First-principles data

GeMgO3Zn [P3m1, #156] / DFT (PBEsol) / density ρ: 4.448 g/cm^3 / nearest-neighbor distance averaged over all atoms: 2.002 Å / unit-cell parameter a: 3.266 Å / c: 16.99 Å / average Ge-site bond length (4 nearest neighbors): 2.214 Å
Y6TaNbO14 [C2/m] / SevenNet-l3i5+D3(BJ) (machine-learned potential) / arithmetic mean of the Voigt and Reuss shear moduli: 84.26 GPa / polycrystalline Young's modulus (Hill): 216.2 GPa / ν_H: 0.283 / longitudinal sound velocity v_l (polycrystalline): 6.909 km/s / transverse sound velocity v_t of the polycrystalline aggregate: 3.800 km/s / Debye temperature Θ_D from the average sound velocity: 531.7 K
YGaO3 [R32], R32 order with 57% unlike pairs / r2SCAN meta-GGA / energy relative to the R32 ordering with 71% unlike pairs: 1.192 meV atom⁻¹
rock-salt BrNa [Fm-3m, #225], uniaxial strain ε = +3% along [001] / r2SCAN+rVV10 (remark: doubtful) / lowest q = 0 optical phonon frequency ν_opt (minus sign if imaginary): 138.6 cm⁻¹
As2Ga3P [Cc, #9], biaxially strained by +1.5% in the (010) plane / DFT (PBEsol) / electron effective mass: 0.04 m_e
Cd2Te3Zn [P3m1, #156] / DFT (PBEsol) / elastic stiffness constant C33: 76.97 GPa / elastic stiffness constant C44: 14.29 GPa / ν_H: 0.333 / longitudinal sound velocity v_l (polycrystalline): 3.356 km/s / transverse sound velocity v_t of the polycrystalline aggregate: 1.677 km/s / Debye temperature Θ_D from the average sound velocity: 176.3 K
ordered Ga0.75Al0.25P0.75As0.25 [Cm, #8], ε = +3% along [010], all other strain components zero / r2SCAN+rVV10 / reciprocal of the direction-averaged inverse hole effective mass: 0.230 m_e
AlTiNbO6 [P42nm], +3% uniaxial strain along [110] / DFT (PBEsol) / volume: 10.5 A^3/atom
ordered SnSe0.75S1.25 [Cm, #8], biaxially strained by +0.75% in the (001) plane / PBE+D3(BJ) / maximum first-shell bond length around tin: 2.715 Å / out-of-plane strain normal to (001): -0.784 %
BaO2STi [P4/mmm, #123] / DFT (PBE) / electron effective mass: 0.35 m_e
Ta2Sb [P63/mmc] / AM05 (remark: doubtful: it includes the strain energy of another functional's geometry) / E_form: 0.22 eV per atom
tetragonal O2Zr / DFT (PBE) / electron effective mass: 0.81 m_e
L12 YAl3 [Pm-3m] / MACE-MPA-0 (machine-learned potential) / volume: 19.4 A^3/atom
Al3GaP4 [P-43m], +1.6% biaxial strain in the (111) plane / GFN1-xTB (tight binding) / volume: 22.2 A^3/atom
ordered NbW0.5Mo0.5Se4 [Imm2, #44] / GFN1-xTB (tight binding) / electronic DOS in a window of about ±0.4 eV centered on the Fermi energy: 0.550 states/eV per atom
O6SiSnZr [P2, #3] / DFT (PBE) (remark: doubtful) / reciprocal of the direction-averaged inverse hole effective mass: 3.140 m_e